Calculated properties

diamond cubic silicon (Fd3̄m), nearest-neighbor N_{Si}–Zn_{Si} pair, charge -1, C3v symmetry, local vibrational mode: the only one, 2-fold degenerate by PBEsol at r²SCAN's lattice -> ω_harm (64-site cell, 1 k-point) 610 cm-1
α-cristobalite SiO2(101) with 4.9 single silanols per nm², band of the C-O stretch of CO bonded to Mo (the higher in wavenumber of 2 such; one mode per cell) at the reacting site after the step Mo(CO)6 → Mo(CO)5* + CO, 1.6 nm² cell by rev-vdW-DF2 (remark: such values missed their lab check in r2SCAN+rVV10; the product may have lower forms) -> band position (harmonic approximation) 2075 cm-1